crystal	symmetry	system	theory	remark	result
CoNiZr₂	#11	(010) facet, 8.0 Å thick film	LDA	-	DOS within ~0.2 eV of E_F 0.879 states/eV per atom
MoPd₂	#166	-	PBEsol	-	DOS within ~0.2 eV of E_F 1.055 states/eV per atom; average Fermi velocity 4.201 10⁵ m/s
Hf3Rh2CuGaAl2	Amm2	-	HISS	-	DOS within ~0.2 eV of E_F 0.157 states/eV per atom
CrIr5	Amm2	(110) surface, 5.7 Å film	r²SCAN	doubtful	DOS within ~0.2 eV of E_F 0.986 states/eV per atom; spin polarization ratio near the Fermi energy -4.30 %; maximum spin magnetic moment on a single atom 3.059 Bohr magnetons